Calculated properties

Task: estimate the transition-state theory on rev-vdW-DF2//r²SCAN+rVV10 result for TaCl5 adsorbed on a full inhibitor layer of butanethiol (bound by BuSH → C4H9S* + ½ H2; 6.1 per nm²) on bare (110) face of tungsten (1.48 nm² cell, gas at 10 Pa) (remark: not checked against measurements; with estimated vibrations).
Answer: log10 of the equilibrium fractional coverage by the intact molecule, ignoring reactions (400 °C) -9.2

Task: estimate the transition-state theory on rev-vdW-DF2//r²SCAN+rVV10 result for butylsilane adsorbed on amorphous HfO2 with 6.7 OH per 100 Å² of surface (1.19 nm² cell, gas at 10 Pa) (remark: not checked against measurements; one patch of a glass that a learned potential made).
Answer: log10 of the equilibrium fractional coverage by the intact molecule, ignoring reactions (250 °C) -7.1